Computed values

At the rev-vdW-DF2 level, Al(CH3)3 adsorbed on Al-terminated RuAl(100) precovered with 1.2 (EtCp) per nm² (cell cross-section 1.61 nm^2) (remark: the search may have missed a lower arrangement of the layer) shows a shortest bond from adsorbate Al to surface Al of 2.60 Å, a shortest bond from adsorbate Al to surface Ru of 2.67 Å, a shortest bond from adsorbate C to surface Al of 2.25 Å and a longest Al-C bond length within the adsorbate of 2.14 Å.
According to rev-vdW-DF2, AlH(N(CH3)3) adsorbed on Al/Sc-terminated Al3Sc(111) has a shortest bond from adsorbate Al to surface Al of 2.56 Å, a shortest bond from adsorbate Al to surface Sc of 2.65 Å, a shortest bond from adsorbate H to surface Sc of 2.13 Å, a Al-N bond length within the adsorbate of 2.01 Å, a C-N bond length within the adsorbate of 1.49 Å and a Al-H bond length within the adsorbate of 1.68 Å.